Task: estimate the hybrid DFT (HSE06) result for polar orthorhombic (Pca2_1) ZrO2, La on 3.12% of cation sites, Ga on 3.12% of cation sites, compensating O vacancies on 1.56% of O sites (fully relaxed, one Zr30LaGaO63 special quasirandom structure (SQS), single-domain, x_1 along the long axis and x_3 along P, with P referenced to fluorite) (remark: not checked against measurements).
Answer: piezoelectric charge coefficient (d33) -1.9 pm/V, piezoelectric charge coefficient (d31) -3.6 pm/V, piezoelectric charge coefficient (d32) -3.5 pm/V, piezoelectric charge coefficient (d15) -3.5 pm/V, piezoelectric charge coefficient (d24) 6.3 pm/V and clamped-film piezoelectric coefficient d33,f along c -3.96 pm/V

Q: What does rev-vdW-DF2 on r²SCAN+rVV10 geometries give for one H2O molecule in organosilicate glass (SiCOH) with one methyl group to three Si (modelled as Si30C10O55H30) (at one cell's lowest site, centred 2.31 Å from the nearest atom of the undisturbed glass, closest contact H to O 1.99 Å) (remark: not checked against measurements; the glass is a bond-switching model)?
A: The energy of solution from the gas phase (negative if energetically favourable) is -0.42 eV.

Task: estimate the a collision-limit estimate on PBE0-D3(BJ) result for the gas-phase reaction Ge(iPr-amd)2 → Ge(iPr-amd) + iPr-amd (iPr-amd: N,N'-diisopropylacetamidinato) (remark: not checked against measurements).
Answer: log₁₀ of the upper-bound high-pressure-limit rate coefficient in s⁻¹ at 200 °C -8.5, log₁₀ of the upper-bound high-pressure-limit rate coefficient in s⁻¹ at 300 °C -3.1 and log₁₀ of the upper-bound high-pressure-limit rate coefficient in s⁻¹ at 400 °C 0.7

Q: What does RPBE-D3//r²SCAN+rVV10 give for AlMe2Cl adsorbed on hydroxylated α-Al2O3(0001), with 15.3 bridging OH per nm² (not dissociated, surface concentration 0.73E14 cm-2) (remark: not checked against measurements; counts from the monomer, though the vapour can be largely dimers)?
A: The E_ad (negative values indicate attraction to the surface) is -1.77 eV.

Task: estimate the DD-PBE0 on r²SCAN geometries result for an Al atom dissolved interstitially in amorphous Na2Si2O5 (charge state +3, averaged over cells) (remark: not checked against measurements; a learned potential made the glass; a lower path may be missing).
Answer: ΔE‡ for 10 Å migration from the lowest-energy site 4.05 eV

Q: What does rev-vdW-DF2 give for Si2H6* → 2 SiH3* on the Si-terminated PtSi(011) surface (b < a < c) (remark: this method missed its lab check)?
A: The activation energy from the adsorbed reactant is 0.55 eV and the E_a,app (from the gas-phase reactant) is 0.20 eV.

Task: estimate the LAK on r²SCAN geometries result for an In atom (bonded to 5 O; 2.57 Å from the defect) at an O vacancy holding two H (charge 0; as two H on metals; the missing O was bonded to 4 In; nearest metals In at 2.1 Å, In at 2.1 Å, In at 2.3 Å, In at 2.5 Å and In at 3.5 Å) in amorphous In-Zn oxide (In:Zn = 1:1) (remark: such values missed their lab check, which had only other elements; a learned potential made the glass; includes a lasting rearrangement of the glass).
Answer: C_Q (e²qQ/h) of ¹¹⁵In 234 MHz

Task: estimate the PBE0-D3(BJ) result for the gas-phase reaction cyclo[CH2CH2CH2CH2CHCH] → chd + H2 (chd: 1,3-cyclohexadiene) (remark: not checked against measurements).
Answer: Δ_rH(298 K) 126.4 kJ/mol and Δ_rS(298 K, 1 bar) 124 J/(mol K)

Task: estimate the r²SCAN+rVV10 result for wurtzite-structure GaN with 8.33% of its cation sites occupied by Sc ((0001) film, in-plane biaxial strain -2%, a single quasi-random Ga44Sc4N48 configuration) (remark: not checked against measurements).
Answer: basal-plane static dielectric constant at fixed strain 9.40 and static dielectric tensor component ε_33 at fixed strain 10.70

Q: What does ωB97X-D3(BJ) give for gaseous NFBr⁺ (singlet, cation of: bromofluoronitrogen)?
A: The zero-point energy correction is 0.154 eV.

Task: estimate the r²SCAN+rVV10 result for one Rh atom on a suspended graphene membrane with two adjacent carbon atoms missing (at the energy maximum along the penetration reaction coordinate).
Answer: out-of-plane distance from the center plane of the sheet 0.00 Å, Bader charge of Rh 0.58 e, nearest-neighbour Rh–C distance 1.86 Å and energy required to deform the sheet 2.45 eV

Q: What does transition-state theory on rev-vdW-DF2//r²SCAN+rVV10 (no better than guessing on published processes) give for the initial uptake of methylsilane with no inhibitor on (2×1)-reconstructed Ge(100) with each dimer atom capped by a single H compared with amorphous SiO2 bearing 4.1 OH/nm² (under 10 Pa of precursor) (remark: this method missed its lab check on sticking probabilities; first steps on ideal surfaces, not a film's selectivity; one patch of a glass that a learned potential made; the slab has a lower form; this approach missed its lab check on selectivity)?
A: The decadic logarithm of the rate of uptake on H-terminated Ge normalised to that on SiO2 (400 °C) is -1.8, the decadic logarithm of the rate of uptake on H-terminated Ge normalised to that on SiO2 (500 °C) is -1.4 and the decadic logarithm of the rate of uptake on H-terminated Ge normalised to that on SiO2 (600 °C) is -1.1.